First-principles data

GaAlAsSb (space group R3m) | PET-MAD-S 1.6 (machine-learned potential) | stiffness matrix element C44: 30.68 GPa | Poisson's ratio (Voigt–Reuss–Hill average): 0.255 | estimated Vickers hardness (empirical correlation): 5.075 GPa | longitudinal wave speed cL in a polycrystal: 4.670 km/s | S-wave velocity of the polycrystalline material: 2.677 km/s | elastic Debye temperature θD: 299.0 K